DFT results

a single Cu adatom on Ni(111) under 1.5% of biaxial compression
functional: RPBE
distance to the nearest Ni atom (at the easiest hop's saddle): 2.35 Å
height above the clean surface's outermost atom (at the easiest hop's saddle): 1.92 Å
Bader charge (at the easiest hop's saddle): 0.09 e
magnitude of its Hirshfeld spin moment (at the easiest hop's saddle): 0.04 μB

single Cu adatom on a pseudomorphic Ni monolayer on Cu(100)
functional: DFT (PBEsol)
remark: the added element's arrangement is assumed
distance to the nearest Ni atom (at its lowest site): 2.35 Å
height above the clean surface's outermost atom (at its lowest site): 1.46 Å
Bader charge (at its lowest site): 0.01 e
magnitude of its Hirshfeld spin moment (at its lowest site): 0.04 μB

a single Cu adatom on one layer of pseudomorphic Ni on Ru(0001)
functional: DFT (PBEsol)
remark: the added element's arrangement is assumed
distance to the nearest Ni atom (at the easiest hop's saddle): 2.28 Å
height above the clean surface's outermost atom (at the easiest hop's saddle): 1.69 Å
Bader charge (at the easiest hop's saddle): 0.00 e
magnitude of its Hirshfeld spin moment (at the easiest hop's saddle): 0.01 μB